Simulation summary

According to r2SCAN, the (114) facet of TiAl$_7$ (space group P4/nmm, #129) has a surface energy σ of 1.15 J/m2.
According to r2SCAN, the (10$\bar{2}$) facet of Ca$_3$LaHfTaO$_9$ (space group P2$_1$/c, #14) has a surface energy σ of 1.29 J/m2.
At the r2SCAN+rVV10 level, the (102) facet of OF$_2$ (space group Aea2, #41) shows a surface energy σ of 0.10 J/m2.
At the r2SCAN level, the (100) facet of Na$_2$Mg$_2$Al(PO$_4$)$_3$ (space group C2, #5) shows a surface energy σ of 0.66 J/m2.